formula & space group & theory & result \\
\hline
La8Si3Sb3 & C2, no. 5 & r²SCAN+rVV10 & product of resistivity and electron mean free path along the least favourable axis 52.6 ×10⁻¹⁶ Ω m² \\
SmGa & Cmcm, no. 63 & r²SCAN & product of resistivity and electron mean free path along the least favourable axis 28.4 ×10⁻¹⁶ Ω m²; degree of spin polarization of the current 26 % \\
SrZrRh2 & P4/mmm, no. 123 & r²SCAN & product of resistivity and electron mean free path along the least favourable axis 20.6 ×10⁻¹⁶ Ω m² \\
Ca3Ag4In7 & C2/m & r²SCAN & product of resistivity and electron mean free path along the least favourable axis 25.4 ×10⁻¹⁶ Ω m² \\
BaAg6Zn2 & P4/mmm, no. 123 & r²SCAN & product of resistivity and electron mean free path along the least favourable axis 15.6 ×10⁻¹⁶ Ω m² \\
BaAc2Tl3 & P4/mmm, no. 123 & r²SCAN & product of resistivity and electron mean free path along the least favourable axis 33.3 ×10⁻¹⁶ Ω m² \\
LaFeGe & P4/nmm, no. 129 & r²SCAN & product of resistivity and electron mean free path along the least favourable axis 41.4 ×10⁻¹⁶ Ω m² \\
Y8P3OSe4 & R-3m & r²SCAN & product of resistivity and electron mean free path along the least favourable axis 37.9 ×10⁻¹⁶ Ω m² \\
FeAl & P4/mmm & r²SCAN & product of resistivity and electron mean free path along the least favourable axis 11.1 ×10⁻¹⁶ Ω m² \\
TaPt9Cu2 & P4/mmm, no. 123 & r²SCAN & product of resistivity and electron mean free path along the least favourable axis 12.5 ×10⁻¹⁶ Ω m² \\
PdAu14As & Amm2, no. 38 & r²SCAN & product of resistivity and electron mean free path along the least favourable axis 17.9 ×10⁻¹⁶ Ω m² \\
Y2RhIr3Si4 & P-4m2, no. 115 & r²SCAN & product of resistivity and electron mean free path along the least favourable axis 42.6 ×10⁻¹⁶ Ω m² \\
Ca4RhIr & C2/c & r²SCAN & product of resistivity and electron mean free path along the least favourable axis 41.7 ×10⁻¹⁶ Ω m² \\
Gd4BC2Br3 & P21/m & r²SCAN & product of resistivity and electron mean free path along the least favourable axis 708 ×10⁻¹⁶ Ω m²; degree of spin polarization of the current 63 % \\
ScPdGa5 & P4/mmm, no. 123 & r²SCAN & product of resistivity and electron mean free path along the least favourable axis 24.5 ×10⁻¹⁶ Ω m² \\
CaIn5 & Immm, no. 71 & r²SCAN & product of resistivity and electron mean free path along the least favourable axis 13.3 ×10⁻¹⁶ Ω m² \\
Mg3Pd2Pt & P-3m1, no. 164 & r²SCAN & product of resistivity and electron mean free path along the least favourable axis 11.8 ×10⁻¹⁶ Ω m² \\
Sc6CS2 & P21/c, no. 14 & r²SCAN & product of resistivity and electron mean free path along the least favourable axis 39.0 ×10⁻¹⁶ Ω m²; degree of spin polarization of the current 13 % \\
Ta4NbRu & P4/mmm, no. 123 & r²SCAN & product of resistivity and electron mean free path along the least favourable axis 22.4 ×10⁻¹⁶ Ω m² \\
Ta2FeGa3 & P63/mmc, no. 194 & r²SCAN & product of resistivity and electron mean free path along the least favourable axis 31.0 ×10⁻¹⁶ Ω m² \\
Hf3ZrCo4 & R-3m, no. 166 & r²SCAN & product of resistivity and electron mean free path along the least favourable axis 15.1 ×10⁻¹⁶ Ω m²; degree of spin polarization of the current 49 % \\
Ti4CoNiAs2 & Pm, no. 6 & r²SCAN & product of resistivity and electron mean free path along the least favourable axis 31.2 ×10⁻¹⁶ Ω m² \\
In6Bi & R-3 & r²SCAN & product of resistivity and electron mean free path along the least favourable axis 10.1 ×10⁻¹⁶ Ω m² \\
Hf2MoB6 & P6/mmm, no. 191 & r²SCAN & product of resistivity and electron mean free path along the least favourable axis 10.2 ×10⁻¹⁶ Ω m²; degree of spin polarization of the current -16 % \\
WMoNi14 & P4/mmm & r²SCAN & product of resistivity and electron mean free path along the least favourable axis 26.3 ×10⁻¹⁶ Ω m²; degree of spin polarization of the current 2 % \\
Zr2MoZn & P4/mmm, no. 123 & r²SCAN & product of resistivity and electron mean free path along the least favourable axis 12.5 ×10⁻¹⁶ Ω m² \\
TbCo3B2 & P6/mmm, no. 191 & r²SCAN & product of resistivity and electron mean free path along the least favourable axis 40.6 ×10⁻¹⁶ Ω m² \\
Mg8AgZn2 & C2/m, no. 12 & r²SCAN & product of resistivity and electron mean free path along the least favourable axis 14.7 ×10⁻¹⁶ Ω m² \\
EuCuGa2 & Cmcm & r²SCAN & product of resistivity and electron mean free path along the least favourable axis 21.3 ×10⁻¹⁶ Ω m² \\
Hf3Fe2Zn & P4/mmm & r²SCAN & product of resistivity and electron mean free path along the least favourable axis 73.7 ×10⁻¹⁶ Ω m² \\
Zr2AlC & R-3m, no. 166 & r²SCAN & product of resistivity and electron mean free path along the least favourable axis 55.2 ×10⁻¹⁶ Ω m² \\
Ru3Pt5 & P4/mmm, no. 123 & r²SCAN & product of resistivity and electron mean free path along the least favourable axis 10.7 ×10⁻¹⁶ Ω m²; degree of spin polarization of the current -1 % \\